r2SCAN+rVV10 predicts that a surface Al atom (bonded to 4 O, and to O of the adsorbate; 1.8 Å below the adsorbate-free surface's top heavy atom) beside intact adsorbed Hf(OiPr)4 on Al2O3 (amorphous, 7.2 surface OH per nm²) (adsorption density 0.45 nm⁻²) (remark: one small patch, and a learned potential made the glass; the surface is metastable, as it has a lower form) has an Al-O bond length (min) of 1.82 angstrom, a maximum bond distance r_max(Al–O) of 1.94 angstrom and a surface–adsorbate Al–O bond length of 1.84 angstrom.